First-principles data

formula  symmetry  case  method  remark  result
C  Fd-3m  (S(C) + v(C)) complex, in its lowest form at each charge  DD-r2SCAN  -  algebraically smallest eigenvalue of Pij, the elastic dipole tensor, in the 0 charge state (positive if the crystal expands) -29.9 eV; intermediate eigenvalue of the elastic dipole tensor in charge state 0 (positive for lattice expansion) 19.6 eV; largest principal value of the elastic dipole tensor in charge state 0 (positive for lattice expansion) 19.6 eV
ZrSiO4  I41/amd  (La(Zr) + H(i)) complex, in its lowest form at each charge  HSEsol  the supercell may bias an open shell's anisotropy; not checked against measurements  minimum eigenvalue of the elastic dipole tensor P(q = +2), electron chemical potential at the VBM (positive for a defect that expands the host) 22.8 eV; intermediate principal value of the elastic dipole tensor (positive = expansive) for charge state +2, Fermi level at the VBM 27.1 eV; most positive principal value of the elastic dipole tensor for charge state +2, Fermi level pinned at the VBM (positive for an expansive defect) 38.1 eV
HfSiO4  I41/amd  (La(Hf) + N(O)) complex, in its lowest form at each charge  DFT-r2SCAN  the pair may not be bound; the supercell may bias an open shell's anisotropy; not checked against measurements  minimum eigenvalue of the elastic dipole tensor P(q = -1), electron chemical potential at the VBM (positive for a defect that expands the host) 27.7 eV; intermediate principal value of the elastic dipole tensor (positive = expansive) for charge state -1, Fermi level at the VBM 29.4 eV; most positive principal value of the elastic dipole tensor for charge state -1, Fermi level pinned at the VBM (positive for an expansive defect) 31.7 eV
zinc-blende GaAs  F-43m  As on Ga's site next to Mg on Ga's site, in its lowest form at each charge  DD-r2SCAN  -  algebraically smallest eigenvalue of Pij, the elastic dipole tensor, in the 0 charge state (positive if the crystal expands) 4.9 eV; intermediate eigenvalue of the elastic dipole tensor in charge state 0 (positive for lattice expansion) 7.2 eV; largest principal value of the elastic dipole tensor in charge state 0 (positive for lattice expansion) 8.0 eV
AlN  -  (Hf(Al) + N(i)) complex, in its lowest form at each charge  DFT-HSE06  not checked against measurements  minimum eigenvalue of the elastic dipole tensor P(q = -2), electron chemical potential at the VBM (positive for a defect that expands the host) 3.7 eV; intermediate principal value of the elastic dipole tensor (positive = expansive) for charge state -2, Fermi level at the VBM 30.8 eV; most positive principal value of the elastic dipole tensor for charge state -2, Fermi level pinned at the VBM (positive for an expansive defect) 38.0 eV
4H-SiC  P63mc  Ga on Si's site next to interstitial H, in its lowest form at each charge  DD-r2SCAN  the pair may not be bound; not checked against measurements  minimum eigenvalue of the elastic dipole tensor P(q = -2), electron chemical potential at the VBM (positive for a defect that expands the host) 6.5 eV; intermediate principal value of the elastic dipole tensor (positive = expansive) for charge state -2, Fermi level at the VBM 7.2 eV; most positive principal value of the elastic dipole tensor for charge state -2, Fermi level pinned at the VBM (positive for an expansive defect) 19.1 eV
rutile GeO2  P42/mnm  (N(O) + N(O)) complex, in its lowest form at each charge  DFT-r2SCAN  not checked against measurements  minimum eigenvalue of the elastic dipole tensor P(q = +2), electron chemical potential at the VBM (positive for a defect that expands the host) 12.3 eV; intermediate principal value of the elastic dipole tensor (positive = expansive) for charge state +2, Fermi level at the VBM 16.5 eV; most positive principal value of the elastic dipole tensor for charge state +2, Fermi level pinned at the VBM (positive for an expansive defect) 26.4 eV
sapphire (Al2O3)  -  (F(O) + Zn(Al)) complex, in its lowest form at each charge  DD-r2SCAN  the supercell may bias an open shell's anisotropy; not checked against measurements  minimum eigenvalue of the elastic dipole tensor P(q = +1), electron chemical potential at the VBM (positive for a defect that expands the host) 7.9 eV; intermediate principal value of the elastic dipole tensor (positive = expansive) for charge state +1, Fermi level at the VBM 11.9 eV; most positive principal value of the elastic dipole tensor for charge state +1, Fermi level pinned at the VBM (positive for an expansive defect) 17.0 eV
ZnSe  -  (N(Se) + v(Se)) complex, in its lowest form at each charge  DFT-HSE06  not checked against measurements  minimum eigenvalue of the elastic dipole tensor P(q = -1), electron chemical potential at the VBM (positive for a defect that expands the host) -23.7 eV; intermediate principal value of the elastic dipole tensor (positive = expansive) for charge state -1, Fermi level at the VBM -23.4 eV; most positive principal value of the elastic dipole tensor for charge state -1, Fermi level pinned at the VBM (positive for an expansive defect) -14.1 eV
anatase TiO2  I41/amd  interstitial Au, in the lowest form on its migration path  DFT-r2SCAN  not checked against measurements  minimum eigenvalue of the elastic dipole tensor P(q = +1), electron chemical potential at the VBM (positive for a defect that expands the host) 11.7 eV; intermediate principal value of the elastic dipole tensor (positive = expansive) for charge state +1, Fermi level at the VBM 14.6 eV; most positive principal value of the elastic dipole tensor for charge state +1, Fermi level pinned at the VBM (positive for an expansive defect) 15.2 eV
ZnTe  -  point defect Co(Zn), in its lowest form at each charge  DD-r2SCAN  not checked against measurements  minimum eigenvalue of the elastic dipole tensor P(q = -1), electron chemical potential at the VBM (positive for a defect that expands the host) -2.5 eV; intermediate principal value of the elastic dipole tensor (positive = expansive) for charge state -1, Fermi level at the VBM -2.5 eV; most positive principal value of the elastic dipole tensor for charge state -1, Fermi level pinned at the VBM (positive for an expansive defect) -1.0 eV
ZrHfO4  Pc  (La(Zr) + Sc(Hf)) complex, an ordered alloy, in its lowest form at each charge  DD-r2SCAN  not checked against measurements  algebraically smallest eigenvalue of Pij, the elastic dipole tensor, in the 0 charge state (positive if the crystal expands) 13.5 eV; intermediate eigenvalue of the elastic dipole tensor in charge state 0 (positive for lattice expansion) 17.2 eV; largest principal value of the elastic dipole tensor in charge state 0 (positive for lattice expansion) 23.5 eV
cubic Y2O3  -  (N(O) + N(O)) complex, in its lowest form at each charge  DFT-HSE06  the supercell may bias an open shell's anisotropy; not checked against measurements  minimum eigenvalue of the elastic dipole tensor P(q = +2), electron chemical potential at the VBM (positive for a defect that expands the host) 0.7 eV; intermediate principal value of the elastic dipole tensor (positive = expansive) for charge state +2, Fermi level at the VBM 6.7 eV; most positive principal value of the elastic dipole tensor for charge state +2, Fermi level pinned at the VBM (positive for an expansive defect) 11.6 eV
bixbyite In2O3  -  (Zn(In) + F(i)) complex, in its lowest form at each charge  DD-r2SCAN  the supercell may bias an open shell's anisotropy; not checked against measurements  minimum eigenvalue of the elastic dipole tensor P(q = -1), electron chemical potential at the VBM (positive for a defect that expands the host) 0.5 eV; intermediate principal value of the elastic dipole tensor (positive = expansive) for charge state -1, Fermi level at the VBM 4.0 eV; most positive principal value of the elastic dipole tensor for charge state -1, Fermi level pinned at the VBM (positive for an expansive defect) 8.9 eV
monoclinic HfO2  P21/c  Lu on Hf's site next to interstitial Li, in its lowest form at each charge  HSEsol  not checked against measurements  algebraically smallest eigenvalue of Pij, the elastic dipole tensor, in the 0 charge state (positive if the crystal expands) 4.0 eV; intermediate eigenvalue of the elastic dipole tensor in charge state 0 (positive for lattice expansion) 8.2 eV; largest principal value of the elastic dipole tensor in charge state 0 (positive for lattice expansion) 13.6 eV
ZnO  -  (Cu(Zn) + S(O)) complex, in its lowest form at each charge  DFT-HSE06  not checked against measurements  algebraically smallest eigenvalue of Pij, the elastic dipole tensor, in the 0 charge state (positive if the crystal expands) 9.0 eV; intermediate eigenvalue of the elastic dipole tensor in charge state 0 (positive for lattice expansion) 9.9 eV; largest principal value of the elastic dipole tensor in charge state 0 (positive for lattice expansion) 12.4 eV
cubic Sc2O3  Ia-3  Al on Sc's site next to N on O's site, in its lowest form at each charge  DD-r2SCAN  the supercell may bias an open shell's anisotropy; not checked against measurements  algebraically smallest eigenvalue of Pij, the elastic dipole tensor, in the 0 charge state (positive if the crystal expands) -9.0 eV; intermediate eigenvalue of the elastic dipole tensor in charge state 0 (positive for lattice expansion) -8.0 eV; largest principal value of the elastic dipole tensor in charge state 0 (positive for lattice expansion) -4.4 eV
wurtzite GaN  P63mc  As on N's site next to Zn on Ga's site, in its lowest form at each charge  DFT-r2SCAN  not checked against measurements  algebraically smallest eigenvalue of Pij, the elastic dipole tensor, in the 0 charge state (positive if the crystal expands) 16.0 eV; intermediate eigenvalue of the elastic dipole tensor in charge state 0 (positive for lattice expansion) 22.4 eV; largest principal value of the elastic dipole tensor in charge state 0 (positive for lattice expansion) 23.9 eV
diamond cubic Si  Fd-3m  Zn on Si's site next to interstitial Co, in its lowest form at each charge  DD-r2SCAN  -  minimum eigenvalue of the elastic dipole tensor P(q = -1), electron chemical potential at the VBM (positive for a defect that expands the host) 1.3 eV; intermediate principal value of the elastic dipole tensor (positive = expansive) for charge state -1, Fermi level at the VBM 1.3 eV; most positive principal value of the elastic dipole tensor for charge state -1, Fermi level pinned at the VBM (positive for an expansive defect) 3.7 eV
monoclinic ZrO2  P21/c  interstitial vanadium (V, which isn't a vacancy), in the lowest form on its migration path  DFT-r2SCAN  a rival form or path lies close; the supercell may bias an open shell's anisotropy; not checked against measurements  minimum eigenvalue of the elastic dipole tensor P(q = +2), electron chemical potential at the VBM (positive for a defect that expands the host) -5.4 eV; intermediate principal value of the elastic dipole tensor (positive = expansive) for charge state +2, Fermi level at the VBM 10.2 eV; most positive principal value of the elastic dipole tensor for charge state +2, Fermi level pinned at the VBM (positive for an expansive defect) 17.6 eV
GaSb  -  (v(Sb) + H(i)) complex, in its lowest form at each charge  DFT-HSE06  not checked against measurements  minimum eigenvalue of the elastic dipole tensor P(q = +2), electron chemical potential at the VBM (positive for a defect that expands the host) 5.8 eV; intermediate principal value of the elastic dipole tensor (positive = expansive) for charge state +2, Fermi level at the VBM 6.7 eV; most positive principal value of the elastic dipole tensor for charge state +2, Fermi level pinned at the VBM (positive for an expansive defect) 6.7 eV
c-BN  -  point defect Al(i), in the lowest form on its migration path  DFT-PBEsol  not checked against measurements  minimum eigenvalue of the elastic dipole tensor P(q = +3), electron chemical potential at the VBM (positive for a defect that expands the host) 36.1 eV; intermediate principal value of the elastic dipole tensor (positive = expansive) for charge state +3, Fermi level at the VBM 40.9 eV; most positive principal value of the elastic dipole tensor for charge state +3, Fermi level pinned at the VBM (positive for an expansive defect) 40.9 eV
alpha-quartz SiO2  -  (Al(Si) + Ga(Si)) complex, in its lowest form at each charge  DFT-HSE06  the supercell may bias an open shell's anisotropy; not checked against measurements  minimum eigenvalue of the elastic dipole tensor P(q = -1), electron chemical potential at the VBM (positive for a defect that expands the host) 0.7 eV; intermediate principal value of the elastic dipole tensor (positive = expansive) for charge state -1, Fermi level at the VBM 3.4 eV; most positive principal value of the elastic dipole tensor for charge state -1, Fermi level pinned at the VBM (positive for an expansive defect) 7.3 eV
θ-TaN  P-6m2  Mo on Ta's site next to a vacancy of Ta, in the lowest form on its migration path  DFT-r2SCAN  a rival form or path lies close; not checked against measurements  lowest eigenvalue of the elastic dipole tensor (positive for lattice expansion) -24.0 eV; intermediate eigenvalue of the elastic dipole tensor (positive for lattice expansion) -7.2 eV; elastic dipole tensor, max. principal value (> 0 for expansion) -6.4 eV
MgO  -  (Ga(Mg) + v(Mg)) complex, in its lowest form at each charge  DFT-r2SCAN  not checked against measurements  minimum eigenvalue of the elastic dipole tensor P(q = -1), electron chemical potential at the VBM (positive for a defect that expands the host) -0.8 eV; intermediate principal value of the elastic dipole tensor (positive = expansive) for charge state -1, Fermi level at the VBM 0.8 eV; most positive principal value of the elastic dipole tensor for charge state -1, Fermi level pinned at the VBM (positive for an expansive defect) 1.0 eV
hcp Co  P63/mmc  In on Co's site next to a vacancy of Co, in the lowest form on its migration path  RPBE  a rival form or path lies close; this method missed its lab check  lowest eigenvalue of the elastic dipole tensor (positive for lattice expansion) 4.0 eV; intermediate eigenvalue of the elastic dipole tensor (positive for lattice expansion) 7.1 eV; elastic dipole tensor, max. principal value (> 0 for expansion) 10.6 eV
GaP  -  (Cd(Ga) + Cd(Ga)) complex, in its lowest form at each charge  DFT-r2SCAN  the pair may not be bound; not checked against measurements  minimum eigenvalue of the elastic dipole tensor P(q = -2), electron chemical potential at the VBM (positive for a defect that expands the host) 9.3 eV; intermediate principal value of the elastic dipole tensor (positive = expansive) for charge state -2, Fermi level at the VBM 10.1 eV; most positive principal value of the elastic dipole tensor for charge state -2, Fermi level pinned at the VBM (positive for an expansive defect) 10.7 eV
rutile SnO2  -  point defect N(i), in the lowest form on its migration path  DFT-HSE06  not checked against measurements  minimum eigenvalue of the elastic dipole tensor P(q = +3), electron chemical potential at the VBM (positive for a defect that expands the host) 9.9 eV; intermediate principal value of the elastic dipole tensor (positive = expansive) for charge state +3, Fermi level at the VBM 16.4 eV; most positive principal value of the elastic dipole tensor for charge state +3, Fermi level pinned at the VBM (positive for an expansive defect) 19.4 eV
Ag  -  (Al(Ag) + v(Ag)) complex, in the lowest form on its migration path  RPBE  a rival form or path lies close; the same calculation in PBEsol missed its lab check  lowest eigenvalue of the elastic dipole tensor (positive for lattice expansion) -4.5 eV; intermediate eigenvalue of the elastic dipole tensor (positive for lattice expansion) -3.6 eV; elastic dipole tensor, max. principal value (> 0 for expansion) -3.6 eV
InP  -  (C(P) + H(i)) complex, in its lowest form at each charge  DFT-HSE06  -  algebraically smallest eigenvalue of Pij, the elastic dipole tensor, in the 0 charge state (positive if the crystal expands) -4.8 eV; intermediate eigenvalue of the elastic dipole tensor in charge state 0 (positive for lattice expansion) -4.8 eV; largest principal value of the elastic dipole tensor in charge state 0 (positive for lattice expansion) 0.3 eV